{"formula": "BaTiAs2", "sg": "P63/mmc", "case": "+2.4% biaxial strain in the (0001) plane", "xc": "PBEsol", "calculated band gap [eV]": 0.0}
{"formula": "Rb2InBiBrCl5", "sg": "No. 1", "xc": "HSE06", "calculated band gap [eV]": 2.8}
{"formula": "chalcopyrite AgGaS2", "sg": "I-42d", "xc": "rSCAN", "calculated band gap [eV]": 1.5, "measured": "band gap 2.62 eV (298 K)"}
{"formula": "Nd2Ru2GeSi", "sg": "No. 99", "case": "under an applied pressure of 4 GPa", "xc": "HSE06", "calculated band gap [eV]": 0.0}
{"formula": "IrCu", "sg": "I41/amd", "xc": "r²SCAN", "calculated band gap [eV]": 0.0}
{"formula": "CdSiPSb", "sg": "No. 24", "xc": "LDA", "calculated band gap [eV]": 0.5}
{"formula": "gadolinium oxide chloride", "sg": "No. 129", "xc": "DD-RSH-CAM", "calculated band gap [eV]": 3.1}
{"formula": "Zn2Ga2S5", "sg": "No. 164", "xc": "LDA", "calculated band gap [eV]": 0.8}
{"formula": "Ba4PBiO", "sg": "No. 107", "case": "+0.75% shear, axes [100] and [001]", "xc": "PBEsol+D3(BJ)", "calculated band gap [eV]": 0.5}
{"formula": "TaNbS2Se2", "sg": "No. 156", "xc": "HSE06+D3(BJ)", "calculated band gap [eV]": 0.0}
{"formula": "SrAuPtSi2", "sg": "No. 119", "case": "lattice parameters set to SrAuCuSi2 values", "xc": "HSE06", "calculated band gap [eV]": 0.0}
{"formula": "HfMo2N2", "sg": "No. 71", "case": "lattice parameters set to HfTi2N2 values", "xc": "HSE06", "calculated band gap [eV]": 0.0}